Q: What does r2SCAN give for the (101) surface of Zr2TiZn3 in P4/mmm (12.2 Å film)?
A: The DOS near EF (about ±0.2 eV) is 0.870 states/eV per atom.

Task: estimate the HSE06 result for the (11-20) facet of rhombohedral HfZr2NbN4 in R-3m (8.0 Å film).
Answer: work function Φ 3.1 eV

Task: estimate the TM result for a zirconium substitutional on tin in zeta′-Au5Sn (1 in 4) (remark: doubtful: the cell isn't fully relaxed).
Answer: DOS near EF (about ±0.4 eV) 0.329 states/eV per atom

Q: What does HSE06 give for the (010) facet of monoclinic Ga2PSb in Cm (4.1 Å film)?
A: The avg. NN distance rNN is 2.381 Å, the distance between the top and bottom atomic planes of the slab is 3.142 Å and the minimum interatomic distance is 2.292 Å.

Q: What does MS1 give for the (101) surface of Hf2AgZn2 in P4/mbm (10.2 Å film) (remark: doubtful: it includes the strain energy of another functional's geometry)?
A: The surface energy σ is 1.9 J m⁻².

Task: estimate the SOGGA11 result for a neutral native antimony interstitial in trigonal KCdSbCl6 in P312 (27-atom cell, from the pure elements) (remark: doubtful: it includes the strain energy of another functional's geometry).
Answer: E_form 3.4 eV

Q: What does r2SCAN+D3(BJ) give for an arsenic substitutional on selenium (6-fold site) in triclinic Sb2SeTe2 in P-1 (1 in 6)?
A: The a-axis length is 4.171 Å, the b is 11.03 Å, the c is 11.29 Å, the average bond length at the dopant site (6 nearest neighbors) is 2.939 Å and the per-atom volume change ΔV/V0 is -0.958 %.

Q: What does OFR2 give for a magnesium substitutional on tungsten in hexagonal WAl5 in P6322 (1 in 8)?
A: The DOS near EF (about ±0.4 eV) is 0.269 states/eV per atom.

Q: What does r2SCAN give for orthorhombic Al3Ga2P5 in Imm2?
A: The Debye temperature from elastic wave velocities is 510.4 K.

Q: What does HSE06 give for a neutral vacant potassium site in monoclinic K2CrOF5 in C2/c (36-atom cell)?
A: The total spin magnetic moment of the cell is 3 Bohr magnetons and the largest atomic spin magnetic moment is 1.026 Bohr magnetons.

Task: estimate the LDA result for HoNiBi in F-43m.
Answer: magnetic moment 1.3 μ_B/atom

Task: estimate the HSEsol result for monoclinic Sb16Te5Se in P2/m.
Answer: calculated energy gap 0.0 eV

Q: What does PET-OMat-S (machine-learned potential) give for a neutral Sn-on-Si antisite in SiSn in Fmmm (48-atom cell, Si-rich)?
A: The E_form is -0.6 eV.

Task: estimate the PBEsol result for a neutral vacant germanium site (site 3 of 5) in rhombohedral SnGe5Si8 in R3m (42-atom cell, from the pure elements) (remark: doubtful: a label or description may not fit the structure that was computed).
Answer: E_form 0.8 eV

Q: What does PBEsol give for the (100) facet of tetragonal KMoPO5Cl in P4/nmm (12.9 Å film)?
A: The IP is 5.1 eV.

Q: What does PET-MAD-S 1.6+D3(BJ) (machine-learned potential) give for monoclinic W2Mo3S2Se8 in Cm?
A: The E_form is -0.8 eV atom⁻¹.